compound & space group & system & functional & remark & result & experiment \\
\hline
AsIO$_4$ & P4/n & - & r²SCAN+D4 & - & D$_{calc}$ 4.65 g/cm3 & - \\
Li$_3$ScB$_2$O$_6$ & P2$_1$/c & - & r²SCAN & - & ΔE$_f$ -2.78 eV atom⁻¹ & - \\
K$_3$HTe & Pm-3m & - & r²SCAN+rVV10 & - & net magnetization 0.00 Bohr magnetons per atom & - \\
InRbSBr$_2$ & Cmce & - & r²SCAN+rVV10 & - & D$_{calc}$ 4.00 g/cm3; cohesive energy of the solid 3.18 eV atom⁻¹ & - \\
Mg$_3$NF$_3$ & Pm-3m & - & r²SCAN & - & D$_{calc}$ 3.21 g/cm3; formation energy with respect to competing phases -15 meV per atom; cohesive energy of the solid 4.61 eV atom⁻¹ & density 3.18 g/cm³ (cubic, X-ray density, powder X-ray diffraction) \\
Sn$_5$Sr$_{19}$Te$_{24}$ & Pm & - & r²SCAN+rVV10 & - & ΔE$_f$ -1.66 eV atom⁻¹ & - \\
CaHSeI & P6$_3$mc & - & HSE & - & calculated energy band gap 4.52 eV & - \\
K4HBr3 & Pm-3m & - & r²SCAN+rVV10 & - & D$_{calc}$ 2.47 g/cm3; formation energy with respect to competing phases 42 meV per atom; cohesive energy of the solid 2.83 eV atom⁻¹ & - \\
Rb9Tl7V8O28 & P3m1 & - & HSE & - & calculated E$_{gap}$ with SO coupling 3.31 eV & - \\
NiMg$_2$GeO$_5$ & Cm & - & r²SCAN & - & net magnetization 0.00 Bohr magnetons per atom & - \\
CuZrSiP & P4/nmm & - & PBEsol, quasi-harmonic to first order & - & direction-averaged linear CTE at 300 K from PBEsol 9.6 10⁻⁶/K; average linear thermal expansion coefficient from 300 to 1000 K calculated with PBEsol 10.4 10⁻⁶/K; mode-averaged Grüneisen parameter at 300 K calculated with the PBEsol functional 1.72; PBEsol temperature derivative of pressure at constant volume at 300 K 4.29 MPa/K & - \\
Tl$_2$PoO$_3$ & Pnma & - & r²SCAN+rVV10 & - & D$_{calc}$ 9.16 g/cm3; formation energy with respect to competing phases 24 meV per atom; cohesive energy of the solid 3.52 eV atom⁻¹ & - \\
HfRe2O9 & P-4m2 & - & r²SCAN & without LO-TO splitting & highest Γ-point phonon frequency 1047 cm^-1 & - \\
Si$_{17}$N$_{21}$ & C2/m & - & r²SCAN & - & electronic part of the relative permittivity at the r²SCAN level 4.10 & - \\
AuF3 & P212121 & - & r²SCAN+rVV10 & - & V/N 14.3 Å³ per atom & - \\
K6BaS4 & P42/nmc & gap: HSE06, wavelength: 589, thickness: 500 & r²SCAN with independent particles and HSE06's gap & - & spread in the absorption edge across light polarizations 0.00 eV; optical absorption coefficient α at 589 nm 0.00 per μm; photovoltaic efficiency limit for an absorber thickness of 500 nm 1.0 %; ion-clamped dielectric constant within the independent-particle approximation (IPA) 3.13; ν$_d$ 14.5 & - \\
LaKF$_4$ & P4/mmm & - & r²SCAN & without LO-TO splitting & highest Γ-point phonon frequency 370 cm^-1 & - \\
ordered KI$_{1.5}$Br$_{0.5}$ & C2/m & - & r²SCAN+rVV10 & - & V/N 39.7 Å³ per atom & - \\
ScB$_{12}$ & Fm-3m & - & r²SCAN, from the Fermi surface & - & mean plasma energy ħω_p 5.20 eV & - \\
Pb$_7$Rh & R-3 & - & PET-MAD, harmonic (on a structure that the potential relaxed and DFT didn't) & - & minimum optical mode frequency at Γ from a machine-learning force field (MLFF, imaginary modes negative) 29 cm^-1; ω$_{max}$(Γ) (MLIP, no LO-TO splitting) 153 cm^-1; lowest vibrational wavenumber among modes that double the unit cell (machine-learned force field, negative when imaginary) -11 cm^-1; frequency of the most unstable phonon mode with a machine-learned interatomic potential (negative, or 0 if all modes are stable) -11 cm^-1; highest phonon frequency from a machine-learned interatomic potential 153 cm^-1 & - \\
Bi$_2$SrO$_2$F$_4$ & I4/mmm & - & GGA-PBEsol & - & calculated direct gap E$_g$^dir 3.26 eV & - \\
UCu$_4$O$_5$ & I4/m & - & r²SCAN+U & the magnetic order is undecided & maximum local magnetic moment 0.93 Bohr magnetons; J$_s$ 0.00 T; Fermi-level spin polarization magnitude 0.0 %; energetic preference for ferromagnetism over the lowest-lying alternative ordering -2 meV per magnetic atom & - \\
Ag2GeS3 & Cmc21 & - & r²SCAN+rVV10 & without LO-TO splitting & highest Γ-point phonon frequency 422 cm^-1 & - \\
CdLiBO$_3$ & P-6 & - & a calculation of effective masses (r²SCAN on HSE06's structure, without spin-orbit coupling) & - & ⟨m$_h$*⟩ 2.18 m_0; electron DOS mass 0.49 m_0; m*$_e$ along the lightest axis 0.41 m_0; heaviest principal electron mass 0.55 m_0; splitting between the lowest and next conduction bands at the conduction band minimum 2.47 eV; DOS effective mass m$_d$* for holes 2.11 m_0 & - \\